Crystal; Space group; Case; Theory; Formation energy [eV]
Cu2SO4; Fddd; neutral O vacancy, 28-atom cell, from the pure elements; r2SCAN+D3(BJ); 2.86
Au4Al5Zn3; P-42m, no. 111; neutral missing Al atom (site 1 of 4), 24-atom cell, from the pure elements; MACE-MPA-0 (machine-learned potential); 1.47